Within r2SCAN, a (001)-oriented surface of PdHf<sub>11</sub>O<sub>24</sub> in P1, triclinic (remark: may be polar) is found to have a surface energy of 1.33 J/m².